- monoclinic hafnium(IV) oxide, tungsten-on-hafnium substitution (W_Hf), charge 0, spin 1, about C1 symmetry, nucleus: Hf with 7 O at 2.05 to 2.24 Å, 3.42 Å from the atom with the most spin: HSE net spin on the atom (in its Voronoi cell) 0.004 electrons, net d spin on the atom (in its PAW sphere) 0.003 electrons
- scission of surface-bound CH2CH into surface-bound CH2 and CH on Ru(0001): optB88-vdW//rev-vdW-DF2 (remark: not checked against measurements) reaction energy (each species adsorbed separately) -0.33 eV